First-principles data

| Crystal | Space group | System | Theory | Remark | Computed gap between filled and empty levels [eV] |
|---|---|---|---|---|---|
| CaAgP | P6̄2m | cadmium on the silver site (Cd_Ag), 1 out of 9 | PBE | - | 0.000 |
| Mo₄S₄Se₃Te | P3m1 | neutral selenium antisite on the sulfur site (Se_S) (site 4 of 4), simulation box of 36 atoms | PBE+D3(BJ) | - | 0.000 |
| ordered GaSe₀.₆₂₅S₀.₃₇₅ | P3m1 | iron on the gallium site (Fe_Ga) (site 7 of 8), 1 out of 24 | PBE+D3(BJ) | doubtful: the moment doesn't fit the electron count, so bands are partly filled on this k-mesh | 0.000 |
| GeSi₂ | P3̄m1 | biaxially strained by -1.2% in the (0001) plane ({111} in cubic notation) | GFN1-xTB (tight binding) | - | 0.000 |
| B2NAs | P-4m2 | Te substituting for As, 1 in 8 | PBE | - | 0.000 |
| In₅P₂AsSb₂ | Cm | neutral indium-site vacancy (V_In) (next to 1 As and 3 Sb), simulation box of 30 atoms | HSE06+D3(BJ)-ATM | - | 0.000 |
| As₂Te₃ | - | sulfur on the arsenic site (S_As) (3-fold site) in a sheet, S doping level: 12.5% | optB86b-vdW | - | 0.000 |
| antifluorite Mg2Ge | Fm-3m | neutral Ge-on-Mg antisite, 24-atom cell | LDA | - | 0.000 |
| ordered MoS₁.₅Se₀.₅ | P3̄m1 | neutral selenium self-interstitial (Seᵢ), simulation box of 36 atoms | r2SCAN+rVV10 | - | 0.000 |
| ordered Si₀.₆₂₅Ge₀.₃₇₅ | P4̄3m | antimony on the silicon site (Sb_Si) (next to 3 Ge and 1 Si), Sb doping level: 10% | LDA | - | 0.000 |
| CaMg₇Si₄ | P4̄3m | aluminum on the magnesium site (Al_Mg) (site 1 of 3), 1 out of 14 | PBEsol | - | 0.000 |
| ordered W₀.₂₅Mo₀.₇₅Se₂ | P6̄m2 | tin on the molybdenum site (Sn_Mo) (site 1 of 2), 1 out of 9 | r2SCAN+D3(BJ) | doubtful: the moment doesn't fit the electron count, so bands are partly filled on this k-mesh | 0.000 |